At the MS-B86bl level, an orthorhombic Au$_{3}$Al$_{2}$(100) slab [Pnma] (17.9 Å thick film) shows a work function of 4.27 eV.
According to vdW-DF-cx, a tetragonal Pd$_{7}$In(100) slab [I4/mmm] (5.9 Å thick film) (remark: doubtful: it includes the strain energy of another functional's geometry) has a surface energy of 1.96 J/m2.
According to HSE06, the (10-10) surface of LaRh2 [P63/mmc] (4.6 Å film) has a work function of 2.52 eV.
According to SevenNet-0 (machine-learned potential), orthorhombic Rb$_{2}$PdO$_{2}$ [Cmc2$_{1}$] has a volume of 19.6 Å³/atom.
At the r2SCAN level, a monoclinic PdAuAg(100) slab [C2] (4.6 Å thick film) shows a density of states within about 0.2 eV of the Fermi level of 0.396 states/eV per atom.
According to LDA (VWN), a germanium-for-tin substitution in tetragonal MnCo$_{2}$Sn [P4/mmm] (doped with 25% germanium) has a density of states within about 0.4 eV of the Fermi level of 0.601 states/eV per atom, a spin polarisation near the Fermi level of 24.58 %, a net spin moment of the cell of 19.89 μB and a largest spin moment on one atom of 3.038 μB.
At the SG4 level, a tellurium-for-selenium substitution (site 3 of 4) in triclinic AuPSe$_{4}$ [P-1] (1 out of 24) (remark: doubtful: it includes the strain energy of another functional's geometry) shows a substitution energy of 0.32 eV.
At the PBEsol level, a monoclinic CoFe$_{2}$Se$_{4}$(010) slab [C2/m] (3.5 Å thick film) (remark: doubtful) shows a mean distance to the nearest neighbour of 2.271 Å, a distance between the film's outermost nuclei of 2.448 Å and a shortest distance between two atoms of 2.268 Å.
At the PBEsol level, a (010) film of PtCoGe (about 9 Å thick (on the ordered crystal's own axes), with Ru for the outermost Co) shows a density of states within about 0.2 eV of the Fermi level of 0.954 states/eV per atom, a spin polarisation near the Fermi level of -27.03 % and a largest spin moment on one atom of 0.529 μB.
According to PET-MAD-S 1.6+D3(BJ) (machine-learned potential), tetragonal SrBe$_{2}$P$_{2}$ [I4/mmm] has a bulk modulus of 74 GPa.
At the HSE06 level, a neutral boron-site vacancy in tetragonal B$_{4}$PAsSb$_{2}$ [I-42m] (pure-element reservoirs, 32-atom supercell) (remark: doubtful: it includes the strain energy of another functional's geometry) shows a formation energy of 1.78 eV.
According to PBEsol+DMFT, trigonal TaMoC$_{2}$ [P-3m1] has a largest lasting moment of a d shell in the paramagnet of 0.174 μB and a largest instantaneous moment of a d shell of 1.741 μB.
According to LDA, a (001) film of CaTiF6 (about 8 Å thick, with Cl for the outermost F) has an ionization energy of 8.34 eV.
According to HSEsol, a triclinic Ag$_{2}$PdCoF$_{6}$(110) slab [P-1] (12.8 Å thick film) has an electron affinity of 5.68 eV.
At the PBEsol level, tetragonal Ca$_{2}$Au$_{2}$Zn [P4/mbm] shows a volume of 22.6 Å³/atom.
According to HSE06, Al substituting for Co in L12 TaCo3 [Pm-3m] (1 in 24) has a density of states within about 0.4 eV of the Fermi level of 0.337 states/eV per atom.
According to vdW-DF3-opt1, RbK2I3 [#71] has a formation energy of -1.78 eV/atom.
At the r2SCAN+SOC level, a neutral interstitial fluorine atom in orthorhombic ordered ZrW$_{0.5}$Mo$_{0.5}$S$_{4}$ [Pmm2] (pure-element reservoirs, 24-atom supercell) (remark: doubtful: it includes the strain energy of another functional's geometry) shows a formation energy of -1.52 eV.
At the HSE06 level, a tetragonal Cs$_{2}$SbOF$_{5}$(100) slab [I4mm] (6.3 Å thick film) shows a surface energy of 0.10 J/m2.
At the HSE06 level, a 2D slab of Na$_{2}$HfI$_{6}$ shows an electron affinity of 3.79 eV.
According to PBEsol, Sr3PbO4 [Pm-3m] has a volume of 16.9 Å³/atom.
At the HSE06 level, K2HfF6 [P-62m] (remark: doubtful: it includes the strain energy of another functional's geometry) shows a formation energy of -3.53 eV/atom.
According to HSE06, a L21 NbCo$_{2}$Ga(110) slab (8.3 Å thick film) has a density of states within about 0.2 eV of the Fermi level of 0.371 states/eV per atom, a spin polarisation near the Fermi level of 19.91 % and a largest spin moment on one atom of 1.642 μB.
At the HSE06 level, an orthorhombic ZrPdSn(001) slab [Pnma] (11.8 Å thick film) shows a theoretical band gap of 0.00 eV.